Calculated properties

ordered SnS0.5Te0.5 (space group Pm, No. 6) was studied in MACE-MPA-0 (machine-learned potential), where its mean atomic volume equals 31 A^3/atom.